## Cu3TeS3Cl [R3m, rhombohedral], neutral Te vacancy (V_Te), supercell of 32 atoms
DFT (r2SCAN) results
mean outward displacement of first-shell atoms from the defect site: -0.204 Å
greatest distance moved by any host atom: 0.524 Å

## ordered Mg0.75Zn0.25O [R-3m, rhombohedral], neutral Zn vacancy (V_Zn), supercell of 32 atoms
DFT-LDA results
total spin moment per cell: 1.942 μB
maximum spin magnetic moment on a single atom: 0.190 μB

## ordered Ga0.5Al0.5As(100) [C2, monoclinic], 14.2 Å thick film
DFT (PBE) results
average nearest-neighbour interatomic distance: 2.474 Å
film thickness measured between the outermost atomic centers: 12.70 Å
minimum atomic pair distance r_min: 2.446 Å

## CuAgZn4In2Se8 [Amm2, orthorhombic]
optB88-vdW results
electron effective mass: 0.04 m0

## β-gallium(III) oxide(100), 17.7 Å thick film
DFT-LDA results
average nearest-neighbour interatomic distance: 1.851 Å
film thickness measured between the outermost atomic centers: 15.85 Å
minimum atomic pair distance r_min: 1.815 Å

## ZnCdTiSnO6 [R3, rhombohedral]
mBJ results
hole effective mass m_h* harmonically averaged over directions: 1.661 m0

## SnSiO4 [P-421m], (100) surface, 9.1 Å film
PBE+D3(BJ) results
EA: 5.54 eV

## Na2AuAs [Cmcm, orthorhombic]
optB88-vdW results
cell volume per atom: 22.8 Å^3/atom

## ordered Ba0.5Sr0.5Hf0.5Zr0.5O3 [C2/c, monoclinic]
rSCAN results
remark: doubtful: it includes the strain energy of another functional's geometry
ΔE_mix vs. Cmcm BaSrHf2O6 and Cmcm BaSrZr2O6: 0.369 meV atom⁻¹

## ordered W0.5Mo0.5N [P63/mmc, hexagonal], Zr dopant on a W site (Zr_W), substitution level 1/8
DFT (PBE) results
a-axis lattice constant: 2.869 Å
unit-cell edge length c: 11.56 Å
average distance from the dopant site to its 6 nearest neighbors: 2.271 Å
relative variation of the volume per atom: 1.024 %

## zinc-blende beryllium telluride
DFT (PBE) results
electron effective mass: 0.35 m0

## FeCoNi2B2 [Fmm2, orthorhombic]
DFT (r2SCAN) results
magnetic moment: 0.69 μ_B/atom